Simulation summary

[r2SCAN+D3(BJ)] 1T-NbTe2 (No. 164), -1.6% uniaxial strain parallel to [11-20]: electronic DOS in a window of about ±0.2 eV centered on the Fermi energy = 0.615 states/eV per atom, mean Fermi speed = 4.679 10⁵ m/s, strain energy = 2.037 meV per atom, stress along the uniaxial loading direction (positive for tension) = -1.555 GPa
[r2SCAN] tetragonal AgNa2TlO2 (No. 139): electronic DOS in a window of about ±0.2 eV centered on the Fermi energy = 0.032 states/eV per atom
[r2SCAN] rhombohedral NiCo2Si2 (No. 160): electronic DOS in a window of about ±0.2 eV centered on the Fermi energy = 0.474 states/eV per atom, shear modulus (VRH average) = 87.27 GPa, Hill-averaged Young's modulus = 231.7 GPa, second-order elastic constant C11 = 438.1 GPa, second-order elastic constant C12 = 196.2 GPa, second-order elastic constant C13 = 117.7 GPa
[HSEsol] monoclinic Au6MnTi (No. 12): electronic DOS in a window of about ±0.2 eV centered on the Fermi energy = 0.250 states/eV per atom, spin polarization P close to the Fermi level = -11.99 %, highest spin moment of any atom = 4.558 μ_B